formula & symmetry & system & functional & near-Fermi-level density of states (DOS, window half-width ≈ 0.2 eV) [states/eV per atom] \\
\hline
HfRhGe & P$\bar{6}$2m & +2.25% biaxial strain in the (0001) plane & DFT-LDA & 0.793 \\
Sb$_2$GaP$_3$ & P3m1 & on the lattice of In2GaP3 & GGA-PBE & 0.486 \\